First-principles data

crystal; space group; case; method; result
YAcPdSe₂S; #63; compare: mixture; GGA-PBE; "V_atom (PBE) 23.73 Å³ per atom; energy of formation calculated with the PBE functional -1.725 eV atom⁻¹"
Mg2ScAlTe5; P3m1; -; r2SCAN+rVV10; magnetic moment per atom 0.00 μB per atom